Calculated properties

cubic indium oxide, substitutional Ag impurity at the In site (Ag_In), charge -1, spin 1/2, on the In site with 6 O at a mean 2.19 Å, about C2 symmetry, nucleus: Ag with 6 O at 2.12 to 2.52 Å, part of the defect and with the most spin; PBEsol on HSE06 geometries (remark: transition-metal guests' couplings missed their lab check; the orbital term is left out, and may be large); isotropic hyperfine coupling constant of ¹⁰⁷Ag 65.8 MHz; anisotropic ¹⁰⁷Ag hyperfine constant b (A_∥ = a + 2b) 29.3 MHz
wurtzite ZnO (space group P63mc), Ag on Zn's site next to F on O's site, charge +1, spin 1/2, about Cs symmetry, nucleus: Ag with 3 O at 2.05 to 2.14 Å, part of the defect and with the most spin; PBEsol on HSE06 geometries (remark: transition-metal guests' couplings missed their lab check; the orbital term is left out, and may be large); isotropic hyperfine coupling constant of ¹⁰⁷Ag 0.53 MHz; anisotropic ¹⁰⁷Ag hyperfine constant b (A_∥ = a + 2b) 21.0 MHz